Simulation summary

crystal, case, theory, remark, Zn–H bond length [Å], length of the shortest zinc–oxygen bond [Å], longest Zn–O bond [Å]
bare amorphous InGaZnO4, "surface Zn atom (bonded to H and 3 O; 1.6 Å below the adsorbate-free surface's top heavy atom) beside intact adsorbed SiH3(NiPr2), coverage 0.86 per nm²", r²SCAN+rVV10, "one small patch, and a learned potential made the glass; partly dissociated, with a bond stretched by over 18%; at best metastable, as a reacted form is lower; a bond of the surface opens", 1.62, 1.92, 2.09